First-principles data

Compound; System; Functional; Remark; Standard deviation of the site-dependent formation energy for the charge state q = -1 [eV]
hydrogen interstitial (H_i) in amorphous In-Ga oxide with In:Ga = 1:2; Fermi level at the conduction band minimum, against ½H2; HISS; "a learned potential made the glass; not checked against measurements; some of its traps are shallow in r2SCAN, and may ionise in a larger cell"; 0.41